First-principles data

| Formula | Space group | System | Functional | avg. 1NN radial relaxation around the defect (+ outward, − inward) [Å] | Largest displacement magnitude among host-lattice atoms [Å] |
|---|---|---|---|---|---|
| hexagonal Ni$_3$Sn | - | neutral $\mathrm{Ni_{Sn}}$ defect, 24-atom cell | PBEsol | -0.071 | 0.080 |
| Hf$_2$Ti$_2$NbN$_5$ | Imm2 | neutral $\mathrm{V_{Hf}}$ defect (site 1 of 2), 50-atom cell | PBEsol | 0.021 | 0.125 |